First-principles data

Calculations on MoSi2 (space group I4/mmm) (Si-rich by 0.2 at.%) with r2SCAN + dilute-defect thermodynamics (remark: this method missed its lab check on diffusion in compounds; uses lower magnetic states in which it wasn't relaxed; may not be converged with the cell's size) yield a total effective activation energy Q for diffusion perpendicular to the c axis by the Mo antisite/vacancy defect pair at 300 °C, sum of formation and migration terms of 11.76 eV.